{"formula": "CoPd", "sg": "#194", "xc": "DFT-PBEsol", "average volume per atom [Å^3/atom]": 13}